Calculated properties

| Formula | Space group | Theory | Result |
|---|---|---|---|
| Zr36OsAu17C18 | P-6m2 | r2SCAN | bulk elastic modulus 156 GPa |
| In4Hf9N6 | P-6m2 | r2SCAN | V/N 15.6 Å³ per atom |
| LaTaNi2Si2 | P-6m2 | r2SCAN | shear modulus 82 GPa; tensile modulus 207 GPa |
| RuRhAs2 | Pmc21 | HSE06 | crystallographic density Dx 9.74 g/cm³; energy above the lowest-energy combination of other phases -14 meV atom⁻¹ |